GAM gives LiRh2Ga (space group Fm-3m, no. 225) (cell parameters taken from LiRh2Al) a density of states within about 0.2 eV of the Fermi energy of 0.767 states/eV per atom and a mean magnitude of the group velocity on the Fermi surface of 4.883 10⁵ m/s.
GGA-PBEsol predicts that AlB2-type NbB2 (space group P6/mmm, no. 191) has a min. optical phonon freq. at Γ (imag. as negative) of 437.9 cm⁻¹.